DFT results

compound & symmetry & case & method & remark & result \\
\hline
WSeTe & P6_3mc & 2D sheet, 1 monolayer & SevenNet-l3i5 (machine-learned potential) & doubtful: it includes the strain energy of another functional's geometry & ΔHf -0.31 eV per atom \\
Hf2VN3 & P-3m1 & Zr_Hf center (site 1 of 2), x_Zr = 25% & DFT (r2SCAN) & doubtful & cell length c 14.98 angstrom; mean dopant–neighbour distance over the 6 closest atoms 2.262 angstrom \\
GaAl2N2As & I-4m2 & (100) surface, 6.8 Å film & DFT (PBEsol) & - & mean density of states in a window of roughly ±0.2 eV centred on EF 0.122 states/eV per atom \\
BeZnO2 & I-42d & (110)-oriented surface, film 7.6 angstroms in thickness & DFT (LDA) & doubtful: it includes the strain energy of another functional's geometry & surface energy 1.78 J m-2 \\